DFT (r2SCAN) run on ordered Cd0.5Hg0.5Te in P3m1, Au atom occupying a Hg lattice site (site 2 of 2), on 1 of 8 sublattice sites (remark: doubtful) finished: total magnetization of the cell = 0.434 μB, maximum local spin moment = 0.053 μB
r2SCAN+rVV10 run on BaY2NiO5(100) slab in Immm, film thickness 7.5 Å (remark: not the ground state) finished: E_vac − E_VBM = 3.8 eV
vdW-DF2 run on HfPt8(100) slab in I4/mmm, film thickness 16.8 Å finished: mean density of states in a window of roughly ±0.2 eV centred on EF = 1.039 states/eV per atom
PET-OMAD-S (machine-learned potential) run on Ta4CS5 in C2/m finished: volume = 17 Å3/atom
DFT (r2SCAN) run on Ta10Ge7(10-11) slab in P-31m, film thickness 8.4 Å finished: mean nearest-neighbor separation = 2.611 Å, extent of the slab's atomic coordinates along the surface normal = 7.397 Å, smallest interatomic separation = 2.529 Å
PBEsol+DMFT run on wolframite-type MgMoO4, Ru atom occupying a Mg lattice site, on 1 of 4 sublattice sites finished: maximum long-time d-shell magnetic moment in the paramagnetic phase = 0.033 μB, maximum instantaneous local moment of a d shell = 1.534 μB
DFT (r2SCAN) run on CrAg8 in I4/mmm finished: volume = 17 Å3/atom
DFT-LDA run on TiV2 in P6_3/mmc finished: mean density of states in a window of roughly ±0.4 eV centred on EF = 1.839 states/eV per atom
DFT (r2SCAN) run on Ta2V in P4/mmm finished: incompressibility = 196 GPa
DFT-LDA run on SrCaAu2Sn2 in P-3m1, (11-20) surface, 7.2 Å film finished: work function Φ = 4.0 eV
GAM run on TlCuBiCl6(100) slab in C2, film thickness 3.5 Å (remark: doubtful: it includes the strain energy of another functional's geometry) finished: surface energy σ = 0.2 J/m^2
DFT (r2SCAN) run on ordered Sn0.25Ge0.625Si0.125 in Pm, neutral Sn vacancy (next to 2 Ge and 2 Si), 32-atom supercell finished: mean radial shift ⟨Δr⟩ of the defect's first neighbours (negative if inward) = -0.292 Å, largest displacement of a host atom = 0.388 Å
r2SCAN+D3(BJ) run on ZrS3 in P21/m, Y substituting for Zr, 1 in 8 finished: lattice parameter along the a axis = 5.163 Å, cell length b = 3.655 Å, unit cell dimension c = 9.058 Å, mean distance between the dopant and its 8 nearest neighbours = 2.777 Å, relative change in mean atomic volume = 1.817 %
PET-OMat-S (machine-learned potential) run on Co2NiAl3 in P3m1, (11-20) surface, 8.1 Å film finished: surface energy σ = 1.5 J/m^2
hybrid DFT (HSE06) run on Co3Ni3Cu4 in P3m1, Zn atom occupying a Ni lattice site (next to 6 Co and 6 Ni), 16.7% Zn doping finished: mean density of states in a window of roughly ±0.4 eV centred on EF = 0.316 states/eV per atom, spin polarization P close to the Fermi level = -26.91 %, total magnetization of the cell = 16.2 μB, maximum local spin moment = 2.173 μB
DFT-LDA run on Ba2Pd4ZnAs3 in P-4m2, neutral As on the Pd site (site 1 of 3), 30-atom supercell, referenced to the pure elements (remark: doubtful: it includes the strain energy of another functional's geometry) finished: formation enthalpy = 0.9 eV